Compound & System & Theory & Remark & O 1s XPS binding energy shift (initial-state approximation) referenced to the mean of all O sites in the defect-free film [eV] & Initial-state O 1s core-level shift (CLS) from the same atom's binding energy in the pristine structure [eV] \\
\hline
amorphous InGaZnO$_4$ quenched at 270 K/ps & O atom (bonded to 3 In and 1 Ga; 3.13 Å from the defect) at an O vacancy holding two H (charge 0; as two H on metals; the missing O was bonded to 2 In, 1 Ga and 1 Zn; nearest metals Ga at 1.8 Å, In at 2.2 Å, In at 2.3 Å, Zn at 2.3 Å and In at 3.6 Å) & r²SCAN & not checked against measurements; a learned potential made the glass; with the core hole its sign may differ & -0.02 & -0.04 \\